Simulation summary

At the r2SCAN+rVV10 level, the band of the Ge-H stretch of GeH3 bonded to Si (one mode per cell) at the reacting site after the step GeH4(g) → GeH3* + H* (at two bonded surface atoms (bare Si and bare Si)) on otherwise H-passivated (110) surface of Si (1.3 nm² cell) (remark: not checked against measurements; this method's intensities are noisy on Si and Ge, and weak ones by twofold or more; the product may have lower forms) shows an infrared intensity (per cell, field normal to the surface) of 0.0 km/mol.
According to rev-vdW-DF2, the band of the antisymmetric C-H stretch of CH3 bonded to C (4 modes per cell) at the reacting site after the step O-H* + O-Hf(NEtMe)3* → (O)2Hf(NEtMe)2* + HNEtMe (earlier: Hf(NEtMe)4 binds at O-H and loses NEtMe as HNEtMe) on amorphous SiO2 with 4.1 OH per nm² (1.5 nm² cell) (remark: not checked against measurements; one small patch, and a learned potential made the glass; the product may have lower forms) has an infrared intensity (per cell, field normal to the surface) of 30 km/mol.